compound & case & theory & remark & reverse barrier [eV] \\
\hline
otherwise clean Si(001)-2×1 & reaction AsH* → As* + H* (decomposition of an adsorbed fragment; the group's H moves to a surface Si atom that is two bonds from its site) bridging the two atoms of one dimer (Si and Si), 2.36 nm² cell & rev-vdW-DF2//r2SCAN+rVV10 & r2SCAN+rVV10 missed its lab check on barriers; a spin crossing wasn't calculated; its electronic state is in doubt; the path was followed in a higher electronic state & 0.64 \\